DFT results

crystal & space group & theory & mean atomic volume [Å3/atom] \\
\hline
Ni3IrAs4S4 & P1, #1 & OFR2 & 15.4 \\